First-principles data

According to hybrid DFT (HSE06), the Tl jump along Si¹⁺→O→Si⁴⁺ (crossing no. 33, θ(Si–O–Si) = 160°) in SiO2/Si(110) interface structure A strained by -4.5% (remark: the structure didn't stay intact) has a formation energy relative to the atom in crystalline Si of 1.10 eV and an energy change in the hop of 3.49 eV.
At the PET-MAD (a learned potential, unrelaxed) level, B substituting for Si in plane 3 (site 1, 4 Si neighbors) at the a-Ti0.50Si0.50/Si interface, wide sample 1 shows a segregation energy from the bulk of -0.401 eV.
At the PET-MAD (a learned potential) level, the Ru (10-13) grain boundary with substitutional S at the tight site in a 2-fold supercell shows a segregation energy per defect of -0.0522 eV, a boundary energy of 0.604 J/m² and an excess volume of 0.402 Å.
At the PET-MAD (a learned potential, unrelaxed) level, S at film void site 2 (neighbors Ti ×1, Ge ×2, Si ×2) in a-Ti0.62(Si,Ge)0.38/Si0.5Ge0.5 contact stack sample #3 shows a segregation energy from the bulk of 2.24 eV.
According to r²SCAN (CP2K, on a learned potential's structure), a Σ5(210) grain boundary in Cu with C at interstitial site 1 (3-fold supercell) has a specific resistance of 0.3574 fΩ m².
According to BEEF-vdW (VASP), O* on strained Co(0001) (ε = +7%) has a O adsorption energy at 1/4 ML of -2.82 eV, a O adsorption energy from 1/4 to 1/2 ML of -2.10 eV, a change in work function at 1/4 ML of 0.47 eV and a upright O vibration at 1/4 ML of 407 cm⁻¹.
At the r²SCAN (VASP, free layers: 2, k points: 12, layers: 4) level, oxygen on a monolayer of Al on Ag(111) at -4.5% strain shows a O adsorption energy at 1/4 ML of -4.44 eV, a O adsorption energy from 1/4 to 1/2 ML of -4.70 eV, a change in work function at 1/4 ML of -0.22 eV and a upright O vibration at 1/4 ML of 391 cm⁻¹.
According to a tunnelling model on r²SCAN (our DFT code, on VASP's structure), Se-doped a-Ti0.50Si0.50/Si contact sample 14 (dopant on Si site 2, layer 2, coordination: 2 Ti + 3 Si) has a log10 of the contact resistivity in Ω cm² of -9.04.
At the PET-MAD (a learned potential) level, a single P atom hopping along the O-Si⁴⁺-O unit at site 20, with Si-O-Si bond angles of 137° and 133°, in model C of the SiO2/Si(110) interface shows a formation energy relative to the atom in crystalline Si of 4.09 eV and an energy change in the hop of 0.654 eV.
At the a tunnelling model on r²SCAN (VASP, relaxed) level, the P-on-Si defect in atomic layer 3 (site 4, next to 4 Si atoms) of the Si/amorphous Ti0.50Si0.50 junction, sample 17 shows a log10 of the contact resistivity in Ω cm² of -9.37.
At the PET-MAD (a learned potential) level, C hopping along Si⁰-Sn(for Si³⁺)-NH(for O) at a Si(110)/SiO2 interface, model D (entry 7: Si-Si 2.23 Å, Si-O-Si 127°) shows an energy change in the hop of 3.08 eV and a migration barrier of 4.65 eV.
At the a tunnelling model on HSE06 + spin-orbit coupling level, Se for Ge in plane 5 (site 3, with 1 Ge and 3 Si as neighbours) at a contact of amorphous Ti0.33(Si,Ge)0.67 on Si0.5Ge0.5, sample 4 shows a log10 of the contact resistivity in Ω cm² of -9.40.
At the a tunnelling model on r²SCAN (VASP, relaxed) level, the B-for-Ge substitution at plane 4, site 6 (2 Ge + 2 Si coordination) in wide sample 6 of the a-Ti0.50(Si,Ge)0.50-on-Si0.5Ge0.5 contact shows a log10 of the contact resistivity in Ω cm² of -9.34.
According to r²SCAN (VASP, relaxed), Sb substituting for Ge in the amorphous Ti0.50(Si,Ge)0.50 contact film on Si0.5Ge0.5 (site 5 with 3 Ti, 1 Ge and 1 Si neighbors, wide sample 10) has a segregation energy from the bulk of -1.45 eV, a shift of the electron barrier of 0.0159 eV and a volume added by the dopant of 3.72 Å³.
At the LDA (SIESTA, on a learned potential's structure, single-ζ) level, the Ru (10-13) GB with a vacancy at the compressed site shows a specific resistance of 0.5545 fΩ m².
At the PET-MAD (a learned potential) level, B hopping along Si¹⁺-C(for Si¹⁺)-O at a Si(110)/SiO2 interface, model A (entry 29: Si-Si 2.38 Å, Si-O-Si 143°) shows an energy change in the hop of 0.294 eV and a migration barrier of 0.659 eV.
According to a tunnelling model on r²SCAN (VASP, relaxed, force limit: 0.01), C substituting for Si in plane 4 (site 1, 4 Si neighbors) at the a-Ti0.50Si0.50/Si interface, wide sample 5 has a log10 of the contact resistivity in Ω cm² of -9.14.
According to MP2 (Psi4), H3Si–NHSiH3 bond insertion by AlH has a binding energy of the complex of 41.95 kJ/mol, an insertion barrier of 35.65 kJ/mol and a reaction energy of -172.48 kJ/mol.
At the PET-MAD (a learned potential) level, a Σ9(114) grain boundary in W with S in hole 1 shows a segregation energy per defect of -3.02 eV and an excess volume of 0.778 Å.
At the DFT (r2SCAN) level, the N-decorated Σ9(221) GB of Co (interstitial position 1) shows a segregation energy per defect of -0.674 eV and an excess volume of 0.425 Å.
At the r²SCAN (VASP, relaxed) level, Al for Si in plane 4 (site 1, with 2 Ge and 2 Si as neighbours) at a contact of amorphous Ti0.50(Si,Ge)0.50 on Si0.5Ge0.5, sample 17 shows a segregation energy from the bulk of -0.283 eV, a shift of the electron barrier of 0.841 eV and a volume added by the dopant of -0.000431 Å³.
At the r²SCAN (VASP, relaxed, k points: 4) level, the As-on-Si defect in atomic layer 2 (site 1, next to 4 Si atoms) of the Si/amorphous Ti0.50Si0.50 junction, sample 14 shows a segregation energy from the bulk of -0.631 eV, a shift of the electron barrier of -0.0994 eV and a volume added by the dopant of 0.202 Å³.
According to a tunnelling model on r²SCAN (VASP, relaxed), Sb-doped a-Ni0.50Si0.50/Si contact sample 1 (dopant on Si site 4, layer 2, coordination: 2 Ni + 3 Si) has a log10 of the contact resistivity in Ω cm² of -9.26.
According to r²SCAN (CP2K, on a learned potential's structure), Sb migration along the Si⁰–Si²⁺–O path at a thick Si(001)/SiO2 interface (model C, entry 30, Si–Si bond length 2.33 Å, Si–O–Si bond angle 141°) has an energy change in the hop of -0.620 eV and a migration barrier of 1.54 eV.
At the PET-MAD (a learned potential) level, O hopping along Sn(for Si⁰)-Si²⁺-CH2(for O) at a Si(001)/SiO2 interface, model A (entry 10: Si-Si 2.37 Å, Si-O-Si 138°) shows an energy change in the hop of 0.924 eV and a migration barrier of 3.32 eV.
At the PET-MAD (a learned potential) level, a Σ13(320) copper grain boundary with sulfur replacing the host atom at the large-volume site shows a segregation energy per defect of -0.613 eV and an excess volume of 1.04 Å.
According to HSE06 + spin-orbit coupling, S substituting for Si in the film (site 1, 2 Ti and 4 Si neighbors) of the amorphous Ti0.50Si0.50/Si contact (wide sample 4) has a segregation energy from the bulk of -3.43 eV and a shift of the electron barrier of 0.0854 eV.
According to DFT (r2SCAN), the ruthenium (10-12) grain boundary containing interstitial sulfur (site 1) and interstitial carbon (site 3) has a segregation energy per defect of -1.29 eV, an excess volume of 1.03 Å and a specific resistance of 0.8553 fΩ m².
At the kinetic Monte Carlo on BEEF-vdW (VASP) level, oxygen on W(110), after 10 L of O2 at 450 K shows an oxygen coverage of 0.65 ML.
At the PET-MAD (a learned potential) level, oxygen on a monolayer of Al on Ru on Al(111) at +2% strain shows a O adsorption energy at 1/4 ML of -5.47 eV, a O adsorption energy from 1/4 to 1/2 ML of -5.70 eV, a O adsorption energy from 1/2 to 1 ML of -6.15 eV and a upright O vibration at 1/4 ML of 352 cm⁻¹.
At the CCSD(T) at the basis limit level, HOH2Si–NH2 bond insertion by SiHCl shows a binding energy of the complex of 90.64 kJ/mol, an insertion barrier of -27.15 kJ/mol and a reaction energy of -172.15 kJ/mol.
According to the mean of r²SCAN and BEEF-vdW, an oxygen adlayer on Rh(111) with the second metal layer replaced by Ir has a O adsorption energy at 1/4 ML of -1.96 eV, a O adsorption energy from 1/4 to 1/2 ML of -1.53 eV, a O adsorption energy from 1/2 to 1 ML of -0.598 eV, a change in work function at 1/4 ML of 0.70 eV, a upright O vibration at 1/4 ML of 488 cm⁻¹ and an energy of swapping the top two layers under oxygen of 0.23 eV/atom.